First-principles data

Compound & System & Method & Result \\
\hline
bare (10-10) surface of wurtzite ZnO & reaction MeOH → OMe* + H* (dissociative adsorption), periodic surface cell, 1.34 nm² & r2SCAN+rVV10 & d(H–O) at the TS (bond formed) 1.21 Å; d(O–Zn) at the TS (bond formed) 1.96 Å; TS bond length of the H–O bond that is cleaved 1.23 Å; lower bound on the imaginary frequency of the transition state 839 cm-1 \\
α-cristobalite SiO2(101) with 4.9 single silanols per nm² & reaction O-Sb(OEt)2* + H → O-Sb(OEt)* + EtOH (ligand's removal by a hydrogen atom; following O-H* + Sb(OEt)3 → O-Sb(OEt)2* + EtOH; the grafted Sb is bonded to one O of the surface), 1.63 nm² cell & r2SCAN+rVV10 & d(H–O) at the TS (bond formed) 1.39 Å; TS bond length of the Sb–O bond that is cleaved 2.11 Å; lower bound on the imaginary frequency of the transition state 1189 cm-1 \\